r2SCAN+rVV10 run on a free-standing (100) film of 6 cation layers cut from non-polar orthorhombic (Pbcn) ZrO2, indexed on a 5.0 × 5.6 × 5.2 Å cell, in-plane lattice relaxed, with areas as cut, bare (remark: not checked against measurements; the Pbcn crystal isn't quite a minimum; the film left that phase as it relaxed, and what it became depends on the search) finished: mean d(M–O_2c) on the higher-E_vac face = 2.04 Å, Bader charge averaged over O atoms bound to 2 cations on the face of higher vacuum level = -1.27 e, mean d(M–O_3c) on the higher-E_vac face = 2.13 Å, Bader charge averaged over O atoms bound to 3 cations on the face of higher vacuum level = -1.35 e, mean d(M–O_4c) on the higher-E_vac face = 2.22 Å, Bader charge averaged over O atoms bound to 4 cations on the face of higher vacuum level = -1.36 e
r2SCAN+rVV10 run on substrate-free HfO2 film with a thickness of 8 cation layers, cut parallel to the (100) plane of the polar Pca21 crystal, polar along c, both faces bare (remark: not checked against measurements) finished: mean cation–O bond length for 2-coordinate O at the surface = 2.01 Å, average net atomic charge (Bader) of surface oxygen with 2 cation neighbors = -1.27 e, mean cation–O bond length for 3-coordinate O at the surface = 2.07 Å, average net atomic charge (Bader) of surface oxygen with 3 cation neighbors = -1.30 e, mean cation–O bond length for 4-coordinate O at the surface = 2.22 Å, average net atomic charge (Bader) of surface oxygen with 4 cation neighbors = -1.34 e